Simulation summary

The mean spectrum of 8 random O atoms in amorphous InGaZnO4 (cooled at 270 K/ps) (defect-free, quenched sample 2, 1 eV broadening, energy scale calibrated to ZnO's measured peak) was studied in r2SCAN with a full core hole (remark: such values missed their lab check; a learned potential made the glass), where its oxygen K-edge XAS onset (0.25 Mb cross-section threshold) equals 531.77 eV, its O K-edge XAS centroid (528–548 eV) equals 538.55 eV, its position of the 1st of 2 absorption peaks at the O K edge equals 534.4 eV and its hν at the 2nd of 2 O K-edge absorption maxima equals 537.8 eV.

An O atom (neighbours Ga at 1.89 Å (which has 5 O), Ga at 1.90 Å (4 O), Ga at 1.93 Å (4 O); 3.84 Å from the defect) at an O vacancy (charge +2; the missing O was bonded to 3 Ga; nearest metals Ga at 1.7 Å, Ga at 2.0 Å, Ga at 2.0 Å, Ga at 3.0 Å and Ga at 3.5 Å) in amorphous Ga2O3 (1 eV broadening, energy scale calibrated to ZnO's measured peak) was studied in r2SCAN with half a core hole (remark: such values missed their lab check; a learned potential made the glass; includes a lasting rearrangement of the glass), where its oxygen K-edge XAS onset (0.25 Mb cross-section threshold) equals 533.03 eV, its O K-edge XAS centroid (528–548 eV) equals 539.12 eV, its position of the 1st of 3 absorption peaks at the O K edge equals 535.5 eV, its hν at the 2nd of 3 O K-edge absorption maxima equals 537.5 eV and its hν at O K-edge XAS peak 3 of 3 equals 539.4 eV.

An O atom (neighbours Ga at 1.87 Å (which has 5 O), Zn at 1.97 Å (3 O), Zn at 2.04 Å (4 O), In at 2.40 Å (6 O); 2.4 Å from the defect) at an O vacancy (charge 0; the missing O was bonded to 1 Ga and 3 Zn; nearest metals Zn at 1.5 Å, Zn at 1.6 Å, Zn at 1.6 Å, Ga at 2.7 Å and In at 3.5 Å) in non-crystalline In–Ga–Zn oxide with [In]:[Ga]:[Zn] = 1:2:1 (spectrum broadened by 1 eV, photon energies calibrated using the experimental ZnO peak) was studied in LAK with a full core hole on r2SCAN geometries (remark: such values missed their lab check; a learned potential made the glass), where its oxygen K-edge XAS onset (0.25 Mb cross-section threshold) equals 532.33 eV, its O K-edge XAS centroid (528–548 eV) equals 538.73 eV, its position of the 1st of 3 absorption peaks at the O K edge equals 534.6 eV, its hν at the 2nd of 3 O K-edge absorption maxima equals 539.0 eV and its hν at O K-edge XAS peak 3 of 3 equals 542.8 eV.

An O atom (neighbours Ga at 1.83 Å (which has 4 O), Zn at 2.00 Å (4 O), Ga at 2.07 Å (5 O), Zn at 2.07 Å (5 O)) in amorphous In-Ga-Zn oxide (In:Ga:Zn = 1:1:4) (defect-free, quenched sample 2, rearranged to a lower form, 1 eV broadening, energy scale calibrated to ZnO's measured peak) was studied in r2SCAN with a full core hole (remark: such values missed their lab check; a learned potential made the glass), where its oxygen K-edge XAS onset (0.25 Mb cross-section threshold) equals 532.71 eV, its O K-edge XAS centroid (528–548 eV) equals 538.88 eV, its position of the 1st of 2 absorption peaks at the O K edge equals 534.8 eV and its hν at the 2nd of 2 O K-edge absorption maxima equals 540.9 eV.

Within r2SCAN with half a core hole, an O atom (neighbours Zn at 1.83 Å (which has 3 O), Zn at 1.90 Å (4 O), Zn at 1.96 Å (4 O)) in non-crystalline In–Ga–Zn oxide with [In]:[Ga]:[Zn] = 1:3:6 (pristine structure from quench run 1, 1 eV line broadening, absolute energy scale set by the measured peak of ZnO) (remark: such values missed their lab check; a learned potential made the glass) is found to have an oxygen K-edge XAS onset (0.25 Mb cross-section threshold) of 531.59 eV, an O K-edge XAS centroid (528–548 eV) of 538.73 eV, a position of the 1st of 3 absorption peaks at the O K edge of 533.8 eV, a hν at the 2nd of 3 O K-edge absorption maxima of 537.4 eV and a hν at O K-edge XAS peak 3 of 3 of 543.6 eV.

An O atom (neighbours Ga at 1.83 Å (which has 5 O), In at 2.09 Å (6 O), In at 2.18 Å (5 O)) in non-crystalline In–Ga–Zn oxide with [In]:[Ga]:[Zn] = 4:1:1 (pristine structure from quench run 3, 1 eV line broadening, absolute energy scale set by the measured peak of ZnO) was studied in r2SCAN with half a core hole (remark: such values missed their lab check; a learned potential made the glass), where its oxygen K-edge XAS onset (0.25 Mb cross-section threshold) equals 531.95 eV, its O K-edge XAS centroid (528–548 eV) equals 538.81 eV, its position of the 1st of 2 absorption peaks at the O K edge equals 534.1 eV and its hν at the 2nd of 2 O K-edge absorption maxima equals 538.2 eV.

An O atom (neighbours Zn at 1.98 Å (which has 4 O), Zn at 2.00 Å (4 O), Zn at 2.06 Å (4 O), In at 2.17 Å (5 O); 2.73 Å from the defect) at an O vacancy (charge 0; the missing O was bonded to 3 In; nearest metals In at 1.8 Å, In at 1.9 Å, In at 2.7 Å, Zn at 3.0 Å and Zn at 3.3 Å) in amorphous In-Zn oxide (In:Zn = 1:1) (1 eV broadening, energy scale calibrated to ZnO's measured peak) was studied in r2SCAN with half a core hole (remark: such values missed their lab check; a learned potential made the glass), where its oxygen K-edge XAS onset (0.25 Mb cross-section threshold) equals 531.55 eV, its O K-edge XAS centroid (528–548 eV) equals 538.66 eV, its position of the 1st of 4 absorption peaks at the O K edge equals 536.0 eV, its hν at the 2nd of 4 O K-edge absorption maxima equals 538.9 eV, its hν at O K-edge XAS peak 3 of 4 equals 542.6 eV and its O K-edge NEXAFS peak position (4th of 4) equals 546.5 eV.

Within r2SCAN with half a core hole, an O atom (neighbours In at 2.13 Å (which has 6 O), Ga at 2.13 Å (5 O), In at 2.16 Å (6 O), In at 2.17 Å (6 O)) in non-crystalline In–Ga–Zn oxide with [In]:[Ga]:[Zn] = 3:1:1 (pristine structure from quench run 1, 1 eV line broadening, absolute energy scale set by the measured peak of ZnO) (remark: such values missed their lab check; a learned potential made the glass) is found to have an oxygen K-edge XAS onset (0.25 Mb cross-section threshold) of 531.55 eV, an O K-edge XAS centroid (528–548 eV) of 538.55 eV, a position of the 1st of 3 absorption peaks at the O K edge of 534.1 eV, a hν at the 2nd of 3 O K-edge absorption maxima of 538.5 eV and a hν at O K-edge XAS peak 3 of 3 of 540.3 eV.

Within r2SCAN with half a core hole, an O atom (neighbours Ga at 1.87 Å (which has 4 O), In at 2.04 Å (5 O), In at 2.19 Å (6 O)) in amorphous In-Ga-Zn oxide (In:Ga:Zn = 4:2:3) (defect-free, quenched sample 1, 1 eV broadening, energy scale calibrated to ZnO's measured peak) (remark: such values missed their lab check; a learned potential made the glass) is found to have an oxygen K-edge XAS onset (0.25 Mb cross-section threshold) of 531.99 eV, an O K-edge XAS centroid (528–548 eV) of 538.75 eV, a position of the 1st of 3 absorption peaks at the O K edge of 534.5 eV, a hν at the 2nd of 3 O K-edge absorption maxima of 536.9 eV and a hν at O K-edge XAS peak 3 of 3 of 538.6 eV.

An O atom (neighbours Zn at 1.90 Å (which has 4 O), Zn at 1.96 Å (4 O), Zn at 1.98 Å (5 O), Zn at 2.03 Å (4 O)) in non-crystalline In–Ga–Zn oxide with [In]:[Ga]:[Zn] = 5:1:6 (pristine structure from quench run 2, 1 eV line broadening, absolute energy scale set by the measured peak of ZnO) was studied in r2SCAN with half a core hole (remark: such values missed their lab check; a learned potential made the glass), where its oxygen K-edge XAS onset (0.25 Mb cross-section threshold) equals 531.72 eV, its O K-edge XAS centroid (528–548 eV) equals 539.05 eV, its position of the 1st of 3 absorption peaks at the O K edge equals 534.7 eV, its hν at the 2nd of 3 O K-edge absorption maxima equals 536.8 eV and its hν at O K-edge XAS peak 3 of 3 equals 546.5 eV.

Within r2SCAN with half a core hole, an O atom (neighbours Ga at 1.82 Å (which has 4 O), In at 2.19 Å (6 O), In at 2.31 Å (6 O), In at 2.41 Å (6 O)) in amorphous In-Ga mixed oxide with a molar In-to-Ga ratio of 3:1 (pristine structure from quench run 3, 1 eV line broadening, absolute energy scale set by the measured peak of ZnO) (remark: such values missed their lab check; a learned potential made the glass) is found to have an oxygen K-edge XAS onset (0.25 Mb cross-section threshold) of 532.30 eV, an O K-edge XAS centroid (528–548 eV) of 538.34 eV, a position of the 1st of 2 absorption peaks at the O K edge of 534.3 eV and a hν at the 2nd of 2 O K-edge absorption maxima of 538.5 eV.

An O atom (neighbours Ga at 1.90 Å (which has 4 O), Zn at 2.03 Å (4 O), Zn at 2.05 Å (4 O), In at 2.32 Å (5 O)) in non-crystalline In–Ga–Zn oxide with [In]:[Ga]:[Zn] = 3:1:2 (pristine structure from quench run 3, 1 eV line broadening, absolute energy scale set by the measured peak of ZnO) was studied in r2SCAN with half a core hole (remark: such values missed their lab check; a learned potential made the glass), where its oxygen K-edge XAS onset (0.25 Mb cross-section threshold) equals 532.32 eV, its O K-edge XAS centroid (528–548 eV) equals 538.44 eV, its position of the 1st of 2 absorption peaks at the O K edge equals 534.2 eV and its hν at the 2nd of 2 O K-edge absorption maxima equals 537.0 eV.

Within LAK with a full core hole on r2SCAN geometries, an O atom (neighbours Zn at 1.95 Å (which has 5 O), Zn at 1.96 Å (4 O), Zn at 2.07 Å (4 O), In at 2.20 Å (4 O); 3.38 Å from the defect) at an O vacancy (charge 0; the missing O was bonded to 2 In and 2 Zn; nearest metals Zn at 1.7 Å, In at 1.7 Å, In at 2.3 Å, Zn at 3.0 Å and Ga at 3.5 Å) in non-crystalline In–Ga–Zn oxide with [In]:[Ga]:[Zn] = 1:1:2 (spectrum broadened by 1 eV, photon energies calibrated using the experimental ZnO peak) (remark: such values missed their lab check; a learned potential made the glass; the structure isn't a minimum in HSE06) is found to have an oxygen K-edge XAS onset (0.25 Mb cross-section threshold) of 531.92 eV, an O K-edge XAS centroid (528–548 eV) of 538.59 eV, a position of the 1st of 3 absorption peaks at the O K edge of 534.7 eV, a hν at the 2nd of 3 O K-edge absorption maxima of 538.3 eV and a hν at O K-edge XAS peak 3 of 3 of 545.4 eV.

Within r2SCAN with a full core hole, an O atom (of a hydroxyl; neighbours In at 2.18 Å (which has 6 O), In at 2.19 Å (6 O); H at 0.981 Å; 0.98 Å from the defect) at interstitial H (charge +1; as a hydroxyl; nearest metals In at 2.7 Å, In at 2.7 Å, In at 2.7 Å, Ga at 3.0 Å and In at 3.3 Å) in amorphous In-Ga mixed oxide with a molar In-to-Ga ratio of 1:1 (spectrum broadened by 1 eV, photon energies calibrated using the experimental ZnO peak) (remark: such values missed their lab check; a learned potential made the glass) is found to have an oxygen K-edge XAS onset (0.25 Mb cross-section threshold) of 532.92 eV, an O K-edge XAS centroid (528–548 eV) of 539.34 eV, a position of the 1st of 3 absorption peaks at the O K edge of 534.2 eV, a hν at the 2nd of 3 O K-edge absorption maxima of 536.8 eV and a hν at O K-edge XAS peak 3 of 3 of 539.3 eV.

An O atom (neighbours Ga at 1.86 Å (which has 4 O), In at 2.06 Å (5 O), In at 2.17 Å (3 O); 3.22 Å from the defect) at an O vacancy (charge 0; the missing O was bonded to 3 In; nearest metals In at 1.4 Å, In at 2.1 Å, In at 2.2 Å, In at 3.2 Å and In at 3.6 Å) in non-crystalline In–Ga–Zn oxide with [In]:[Ga]:[Zn] = 10:1:1 (spectrum broadened by 1 eV, photon energies calibrated using the experimental ZnO peak) was studied in r2SCAN with half a core hole (remark: such values missed their lab check; a learned potential made the glass), where its oxygen K-edge XAS onset (0.25 Mb cross-section threshold) equals 531.28 eV, its O K-edge XAS centroid (528–548 eV) equals 538.34 eV, its position of the 1st of 4 absorption peaks at the O K edge equals 535.1 eV, its hν at the 2nd of 4 O K-edge absorption maxima equals 537.6 eV, its hν at O K-edge XAS peak 3 of 4 equals 539.1 eV and its O K-edge NEXAFS peak position (4th of 4) equals 540.4 eV.